Simulation summary

- hexagonal BaAg$_2$Zn$_3$ in P6/mmm: r2SCAN incompressibility 58 GPa
- hexagonal Y$_2$MoRu$_3$ in P6$_3$/mmc: r2SCAN+rVV10 shear modulus of elasticity 34 GPa, tensile modulus 96 GPa
- BiSbTe3 in P21/m: r2SCAN+rVV10 enthalpy of formation -0.20 eV atom⁻¹
- Li2CaGeO4 in I-42m: r2SCAN's bands fitted to HSE06's (with spin-orbit coupling) HSE06 band gap of the underlying bands, including spin–orbit coupling 6.17 eV
- cubic ScCo in Pm$\bar{3}$m: r2SCAN density 5.58 g/cm³, signed distance to the hull of all other phases (positive above) -80 meV/atom, cohesive energy of the solid 4.66 eV atom⁻¹, electronic DOS g(E$_F$) 0.29 per eV per atom
- SrAg2SnSe4 in I222: r2SCAN+rVV10 incompressibility 40 GPa
- trigonal Ga$_2$Al$_4$O$_9$ in P$\bar{3}$c1: HSE06 magnetic moment per atom 0.00 Bohr magnetons per atom
- Aurivillius-phase Sr$_2$Bi$_4$Ti$_5$O$_{18}$ in Aea2: HSE06 calculated band-gap energy 3.83 eV
- HfPtSn in F-43m: an optimally tuned hybrid (PBE-based) tuned short-range exact-exchange admixture 15.6 %, spread of the Wannier function used for tuning 5.58 Å²
- Cu2GaAlS4 in I-4: derived from AMSET without the carriers' screening of phonons (r2SCAN's bands fitted to HSE06's, with spin-orbit coupling), and from the phonons' Boltzmann equation (r2SCAN+rVV10) dimensionless figure of merit at 600 K, optimized over hole concentration, with the phonon thermal conductivity scaled from 300 K 0.227
- monoclinic BiIn$_3$S$_6$ in P2$_1$/m: HSE06 calculated band-gap energy 2.66 eV
- tetragonal copper(I) sulfide: r2SCAN+rVV10 incompressibility 108 GPa
- tetragonal MgCdZn$_2$S$_4$ in I$\bar{4}$2m: r2SCAN density 3.79 g/cm³, signed distance to the hull of all other phases (positive above) 25 meV/atom, cohesive energy of the solid 3.28 eV atom⁻¹
- tetragonal ZnIn$_2$GeN$_4$ in I$\bar{4}$2m: strained cells' stresses (r2SCAN) AMSET input longitudinal modulus 254 GPa
- monoclinic Lu$_2$Zr$_2$O$_7$ in C2/m: PBE0 ion-clamped dielectric constant 3.37, lowest zone-center optical phonon frequency 75 1/cm, highest zone-centre phonon wavenumber with the longitudinal-optical (LO) correction 941 1/cm
- triclinic CdGe$_2$O$_5$ in P$\bar{1}$: HSE06 calculated band-gap energy 3.69 eV